Computed values

[DD-PBE0 on HSE06 geometries] bixbyite indium oxide in Ia-3, (Hf_In + Zn_In) complex, charge +1, spin 1/2, on the In site with 6 O at a mean 2.19 Å and the In site with 6 O at a mean 2.19 Å, about C1 symmetry, nucleus: In with 6 O at 2.12 to 2.43 Å, 2.43 Å from the atom with the most spin (remark: a lower, rearranged state exists; the isotropic part lacks core polarization): ¹¹⁵In isotropic hyperfine constant = -177 MHz, ¹¹⁵In dipolar hyperfine coupling T (A∥ = A_iso + 2T) = 1.90 MHz